Calculations on the (102) FeB-type YCu surface with DFT (r2SCAN) yield a work function φ of 3.20 eV.

Calculations on the (001) ThNi surface in Pnma, No. 62 (spin-restricted) with DFT (PBE) yield a work function φ of 3.16 eV.

With DFT (PBE), we obtain for the (001) BaAu surface in I41/amd, No. 141 a work function φ of 2.13 eV.

With DFT (PBE), we obtain for the (001) BaYPb surface in I4/mmm, No. 139 a work function φ of 2.09 eV.

Calculations on the (100) pyrite copper disulphide surface with DFT (r2SCAN) yield a work function φ of 5.31 eV.

Calculations on the (101) surface of PtCu in P4/mmm with DFT (PBE) yield a work function φ of 5.25 eV.

Calculations on the (0001) BaLu2Rh6 surface in P-3m1, No. 164 with DFT (PBE) yield a work function φ of 2.12 eV.

Calculations on the (40-1) Lu2Hf surface in C2/m, No. 12 with DFT (r2SCAN) yield a work function φ of 3.38 eV.